Calculated properties

When an O atom (bonded to 3 Ga; 2.39 Å from the defect) at an O vacancy holding two H (charge 0; as two H on metals; the missing O was bonded to 2 Ga and 1 Zn; nearest metals Ga at 1.7 Å, Ga at 1.9 Å, Zn at 2.0 Å, Ga at 3.0 Å and Ga at 3.2 Å) in amorphous Ga-Zn-O with Ga:Zn = 5:1 is calculated with r2SCAN meta-GGA (remark: such values missed their lab check; a learned potential made the glass), the NQCC C_Q for ¹⁷O is 6.23 MHz and the quadrupole asymmetry parameter η is 0.12.
We ran r2SCAN with half a core hole on an O atom (of a hydroxyl; neighbours Ga at 1.87 Å (which has 5 O), In at 2.19 Å (6 O); H at 1.040 Å; 1.04 Å from the defect) at interstitial H (charge +1; as a hydroxyl; nearest metals Ga at 2.3 Å, Ga at 2.5 Å, In at 2.5 Å, Ga at 2.6 Å and Ga at 3.0 Å) in amorphous In-Ga oxide (In:Ga = 1:5) (1 eV broadening, energy scale calibrated to ZnO's measured peak) (remark: such values missed their lab check; a learned potential made the glass) and found that its E<sub>onset</sub> (O K-edge, σ = 0.25 Mb) is 533.27 eV, its intensity-weighted mean energy of the O K-edge absorption (528–548 eV) is 540.43 eV, its O K-edge XANES peak energy (peak 1 of 4) is 535.1 eV, its energy of the 2nd of 4 maxima in the oxygen K-edge X-ray absorption spectrum is 538.6 eV, its E<sub>peak</sub> (O K-edge absorption, peak 3 of 4) is 541.8 eV and its 4th peak energy in O K-XANES (of 4 peaks) is 545.2 eV.
We ran r2SCAN meta-GGA on an In atom (bonded to 6 O; 2.65 Å from the defect) at interstitial H (charge -1; as H on metal; nearest metals In at 1.9 Å, In at 2.0 Å, In at 2.6 Å, In at 3.2 Å and In at 3.5 Å) in amorphous In-Zn-O with In:Zn = 1:1 (remark: such values missed their lab check, which had only other elements; a learned potential made the glass; usually not the lowest form at this charge) and found that its ¹¹⁵In nuclear quadrupole coupling constant (C_Q) is -91 MHz and its quadrupole asymmetry parameter η is 0.75.
We ran harmonic transition-state theory on RPBE//rev-vdW-DF2 on Zn(C<sub>2</sub>H<sub>5</sub>)<sub>2</sub>* → Zn(C<sub>2</sub>H<sub>5</sub>)* + C<sub>2</sub>H<sub>5</sub>* on Ni(111) (remark: it probably has a faster way to split; no saddle, as the path falls straight to the products; the reactant is unbound in this method, so this means little) and found that its log10 of the forward rate constant in s⁻¹ at 200 °C is 10.4, its log10 of the forward rate constant in s⁻¹ at 300 °C is 10.7 and its log10 of the forward rate constant in s⁻¹ at 400 °C is 10.8.
We ran r2SCAN+rVV10 on an unsupported (10-10) slab of corundum-type α-Ga<sub>2</sub>O<sub>3</sub> (space group R-3c) containing 10 cation layers (7 adsorbed H<sub>2</sub>O per face per 67 Å² surface unit cell, indices based on a 5.0 × 5.0 × 13.4 Å unit cell) (remark: not checked against measurements; some molecules are loosely bound and turn easily; sensitive to the arrangement of H) and found that its average bond length d<sub>avg</sub> of O coordinated to 3 metal atoms at the surface with higher E<sub>vac</sub> is 1.96 Å, its average Bader charge of O bonded to 3 cations at the surface with the higher vacuum level is -1.32 e, its average bond length of OH bonded to 1 cation on the surface with the higher vacuum level is 1.91 Å, its average Bader charge of OH bonded to 1 cation on the surface with the higher vacuum level is -0.66 e, its mean bond distance of OH bridging 2 cations on the side with the higher vacuum level is 1.97 Å and its average net Bader charge of OH with 2 cation neighbors at the higher-vacuum-level surface is -0.67 e.
We ran optB86b-vdW on r2SCAN geometries on Ta impurity in Nb<sub>4</sub>N<sub>3</sub> (space group No. 139) (chemical potentials bounded by the elemental phases or spontaneous vacancy formation, competing compounds not considered) (remark: the same calculation in r2SCAN missed its lab check) and found that its activation energy for Nb-vacancy-mediated diffusion at equilibrium under Nb-rich conditions, referenced to the most stable site is 5.35 eV and its Q (V_Nb mechanism, equilibrium, N-rich, from the most stable site) is 3.34 eV.
We ran B3LYP-D4/C-PCM on the aqueous cleavage of the B-O bond of B(OH)2-OSi(OH)3 (a cluster model of borosilicate glass) by HF (4 further explicit waters, etchant at 1 mol/L, associative path) (remark: this method missed its lab check) and found that its Gibbs free energy at 25 °C of the upper point relative to the lower point (points taken from the ωB97M-V barrier) is 40.9 kJ mol⁻¹.
When a Cr<sub>i</sub> center in zinc-blende GeSi (modeled as ordered, net defect charge +1 e, 2S = 5, defects at 1 × 10²⁶ m⁻³, scattering by free carriers omitted) is calculated with r2SCAN + T-matrix and Boltzmann transport (remark: this method missed its lab check on dopants that give free carriers; leaves out scattering by the defect's spin or reorientation; the real, disordered material conducts heat much less well), the phonon thermal conductivity at 200 K is 85.8 W/m-K, the phonon thermal conductivity at 400 K is 48.8 W/m-K and the phonon thermal conductivity at 600 K is 35.9 W/m-K.
We ran rev-vdW-DF2 on gaseous Co(C19H29Si) (C19H29Si has SMILES CC1=C(C)C(C[Si]([c-]2cccc2)(C(C)C)C(C)C)=C1C) (from the crystal, s.g. P21/c, 4 f.u./primitive cell) and found that its μ is 1.16 D and its average Co–C bond length is 2.011 Å.
We ran HSE06 on r2SCAN+rVV10 geometries on wurtzite AlN with 12.5% Ca on the cation sublattice compensated by V_N on 4.17% of N sites (0 GPa, Al<sub>42</sub>Ca<sub>6</sub>N<sub>46</sub> quasirandom supercell, single configuration) (remark: this method missed its lab check) and found that its calculated energy gap (counting any defect levels) is 1.64 eV.
When the band of the Si-O stretch of O bonded to Hf and Si (mixed with the Hf-O stretch of O bonded to Hf and Si; one mode per cell) at the reacting site after the step Hf-O-H* + AlMe3 → Hf-O-AlMe2* + CH4 (earlier: HfCl4 binds at O-H and loses Cl as HCl, then H2O replaces the grafted group's Cl with OH, releasing HCl (three times)) on SiO<sub>2</sub>(101) (α-cristobalite, 4.9 single silanols/nm²) (simulation cell of 1.6 nm²) is calculated with rev-vdW-DF2 (remark: not checked against measurements; the product may have lower forms), the I<sub>IR</sub> per cell (E ⊥ surface) is 210 km/mol.
When Si-terminated PtSi(011) with N at the transition state for inward diffusion (b < a < c, N coverage 1.3 nm⁻², linking the lowest-energy adsorption site and the lowest-energy site no deeper than 2.37 Å) is calculated with rev-vdW-DF2 (remark: the saddle leads to a state with a displaced host atom), the wavenumber ν̃ of the lower of two localised N modes across the path in a static lattice is 318 cm-1 and the frozen-host vibration frequency of the nitrogen atom for the harder of its two modes transverse to the path is 805 cm-1.